formula & system & functional & remark & molecular adsorption energy (negative if bound) [eV] \\
\hline
methyl-terminated amorphous SiO$_{2}$ with residual OH (2.8 Si-CH$_{3}$ and 1.4 OH per nm²), a model of SiOCH & (cyclopentadienyl)tris(dimethylamido)hafnium adsorbed, simulation cell cross-section 1.45 nm² & r²SCAN+rVV10 & not checked against measurements; one patch of a glass that a learned potential made; the slab may have a lower form & -1.01 \\